Computed values

According to PBEsol, Zr substituting for Ti in Ba2TiFeO6 [Fm-3m] (1 in 4) (remark: doubtful) has a substitution energy of -0.85 eV.
At the HSE06 level, Tl2ReCl2Br4(1 1 0) surface [C2/m, #12] (5.7 Å film) (remark: not the ground state) shows an ionization energy of 6.70 eV.
At the r2SCAN+rVV10 level, the (100) surface of TaCo4Ga3 [I4/mmm] (8.2 Å film) shows a density of states within about 0.2 eV of the Fermi level of 0.458 states/eV per atom, a spin polarisation near the Fermi level of -10.06 % and a largest spin moment on one atom of 1.291 μB.
At the rVV10 level, a 2D slab of TaS5 [P2_1/m, #11] (1 layer) shows a density of states within about 0.2 eV of the Fermi level of 0.310 states/eV per atom.
According to HISS, AuGaTe3(0 1 0) surface [P-1, #2] (19.2 Å film) has an electron affinity of 4.59 eV.
According to r2SCAN, Li2HCl(11-20) surface [R-3m, #166] (15.0 Å film) (remark: doubtful) has a distance between the film's outermost nuclei of 14.22 Å.
According to PBEsol+DMFT, MnTe2 [Cmcm, #63] has a largest lasting moment of a d shell in the paramagnet of 3.328 μB and a largest instantaneous moment of a d shell of 3.520 μB.
According to r2SCAN+D4, the point defect Br_{Te} in Sr2OTe [Cmcm, #63] (1 in 8) (remark: doubtful) has a net spin moment of the cell of 0.325 μB and a largest spin moment on one atom of 0.005 μB.
According to r2SCAN+SOC, beta-LiSn [I4_1/amd, #141] has a density of states within about 0.4 eV of the Fermi level of 0.244 states/eV per atom.
At the WC level, Y2PdAuAl4(0 1 0) surface [Amm2, #38] (8.7 Å film) (remark: doubtful: it includes the strain energy of another functional's geometry) shows a surface energy of 1.64 J/m2.
At the PBEsol level, the (110) surface of Mg3Zn2Sn [P4/mmm] (11.7 Å film) shows a surface energy of 0.70 J/m2.
According to r2SCAN, TiPdP(0 0 1) surface [Pnma, #62] (3.6 Å film) has a work function of 3.36 eV.
According to HSE06, KCdSbCl6 [P312] has a theoretical smallest direct gap of 4.316 eV.
According to r2SCAN, TlHBr2(1 0 0) surface [I4/mcm, #140] (3.7 Å film) has a surface energy of 0.17 J/m2.
According to SG4, HfZrMo [I4mm, #107] has a theoretical band gap of 0.00 eV.
According to HSE06, TaW [P-1, #2] has a density of states within about 0.4 eV of the Fermi level of 0.592 states/eV per atom.